Simulation summary

Formula & Space group & Theory & Bulk modulus [GPa] \\
\hline
Ca2PbO4 (calcium plumbate) & Pbam & DFT-r2SCAN & 118 \\